DFT results

[r²SCAN] Si4As2S11 (space group Cm, no. 8): density = 1.53 g/cm³, energy above competing phases = 33 meV/atom, cohesive energy = 3.90 eV/atom